When the (100) face of CaZn₂GaSi (space group I-4m2) (film thickness 8.0 Å) is calculated with HSEsol (remark: doubtful), the near-Fermi-level density of states (DOS, window half-width ≈ 0.2 eV) is 0.242 states/eV per atom.
We ran r2SCAN meta-GGA on the (11-20) face of WCr₃Al₂C₂ (space group P3m1) (film thickness 7.2 Å) (remark: doubtful) and found that its near-Fermi-level density of states (DOS, window half-width ≈ 0.2 eV) is 0.464 states/eV per atom, its spin polarization near E_F is 42.74 % and its maximum spin magnetic moment on a single atom is 2.769 μB.
We ran r2SCAN meta-GGA on the (110) face of CoPdNi₂ (space group P4/mmm) (film thickness 3.6 Å) and found that its near-Fermi-level density of states (DOS, window half-width ≈ 0.2 eV) is 1.241 states/eV per atom and its maximum spin magnetic moment on a single atom is 2.132 μB.
We ran HSEsol on the (101) surface of RhCu4Zn5 (space group P4/mmm) (8.7 Å film) and found that its near-Fermi-level density of states (DOS, window half-width ≈ 0.2 eV) is 0.297 states/eV per atom.
When the (001) face of AgCu₄ (space group C2/m) (film thickness 8.2 Å) is calculated with MS1 (remark: doubtful), the near-Fermi-level density of states (DOS, window half-width ≈ 0.2 eV) is 0.360 states/eV per atom.
When the (110) surface of Ta2AuAl (space group P4mm) (10.1 Å film) is calculated with r²SCAN+SOC, the near-Fermi-level density of states (DOS, window half-width ≈ 0.2 eV) is 0.582 states/eV per atom.
When the (001) face of HfCrP (space group Pnma) (film thickness 3.7 Å) is calculated with vdW-DF-cx, the near-Fermi-level density of states (DOS, window half-width ≈ 0.2 eV) is 0.983 states/eV per atom, the spin polarization near E_F is -1.98 % and the maximum spin magnetic moment on a single atom is 0.124 μB.
We ran HSE06 hybrid DFT on the (001) face of Hf₂Ti₂N₃ (space group C2/m) (film thickness 10.1 Å) and found that its near-Fermi-level density of states (DOS, window half-width ≈ 0.2 eV) is 0.280 states/eV per atom.
We ran DFT (PBEsol) on the (100) face of Zr₂AuGe₂ (space group P4/mbm) (film thickness 13.6 Å) and found that its near-Fermi-level density of states (DOS, window half-width ≈ 0.2 eV) is 0.586 states/eV per atom.
When the (100) face of V₄NiGa (space group Cmmm) (film thickness 5.9 Å) is calculated with HISS, the near-Fermi-level density of states (DOS, window half-width ≈ 0.2 eV) is 0.539 states/eV per atom.
When the (010) face of Ni₂GaGe₂ (space group Pmmn) (film thickness 8.2 Å) is calculated with r2SCAN meta-GGA, the near-Fermi-level density of states (DOS, window half-width ≈ 0.2 eV) is 0.379 states/eV per atom.
We ran r2SCAN meta-GGA on the (10-10) face of CaBi (space group P6₃/mmc) (film thickness 12.6 Å) (remark: doubtful) and found that its near-Fermi-level density of states (DOS, window half-width ≈ 0.2 eV) is 0.281 states/eV per atom.